dilute Bi in Rh (400 °C, −0.5 GPa) was studied in VASP (PBE) (remark: positive pressure is hydrostatic tension), where its exchange barrier equals 0.560 eV, its solute's relaxation volume equals 9.51 Å³, its attempt frequency equals 2.08 THz and its log10 of the solute's D in cm²/s equals -21.78.
CoPrSi (P4/nmm) was studied in r2SCAN meta-GGA, where its energy of formation equals -0.63 eV/atom.
Within r2SCAN+rVV10, the (001) surface of YHfPt2 (Pmmn) is found to have a surface energy of 1.30 J/m2.
Within our DFT code (r2SCAN), 900 °C-grown Ge with 10^18.5/cm³ Ga doping is found to have a log10 of the holes per cm³ of 18.56, an acceptor level of 0.00847 eV and a log10 of the solubility per cm³ of 20.94.
TaPt (Cmcm) was studied in GGA-PBE, where its volume equals 16.9 Å³/atom.
Within band alignment (HSE06, as a correction to r2SCAN+rVV10), the (101) surface of LiSbClF5 (P1) (against: InP) is found to have a barrier for electrons from InP by HSE06 of -0.77 eV, a barrier for holes from InP by HSE06 of 4.62 eV and a limiting barrier from InP by HSE06 of -0.77 eV.
Within HSE06 hybrid DFT, Ti2InCsO6 (P-1) is found to have a calculated least direct gap of 4.86 eV.
A (1 0 5) slab of ThNTe (I4/mmm) was studied in r2SCAN+rVV10, where its work function equals 4.84 eV.
Within B3LYP-D3(BJ), HF in the presence of trifluoroacetic acid (TFA) at 160 °C and 3000 Pa (remark: the pressure is the additive's, beside 1,000 Pa of HF) is found to have a helper's saddle energy on oxide of 0.26 eV.
Within r2SCAN meta-GGA, OsZr (Pm-3m) is found to have a density of 13.33 g/cm³, an energy above competing phases of -113 meV/atom, a cohesive energy of 7.49 eV/atom and a states at Fermi level of 0.18 per eV per atom.
475 °C-grown Si with 10^17.1/cm³ B doping was studied in VASP (PBEsol with hybrid band edges), where its log10 of the holes per cm³ equals 17.08, its acceptor level equals 0.0274 eV and its supersaturation equals -0.168 eV.
ZrO2 with 4-fold coordinated fluorine next to germanium and strontium for Δμ(O) = −1.7 eV was studied in our DFT code (r2SCAN, Freysoldt) (remark: Fermi level 2 eV below the conduction edge), where its formation energy equals 1.42 eV.